Ni(iPr-amd)2* → Ni(CH3CH(CH2)NC(CH3)NCH(CH3)CH3)(iPr-amd)* + H* on Al/Ni-terminated NiAl(110) in the presence of 2.4 preadsorbed CH3 per nm² (1.64 nm² cell, iPr-amd: N,N'-diisopropylacetamidinate) was studied in RPBE//rev-vdW-DF2 (remark: any barrier to entering the layer is left out; DFT didn't follow the whole path), where its transition-state level on the energy profile, with the gas-phase reactant as zero equals 2.31 eV.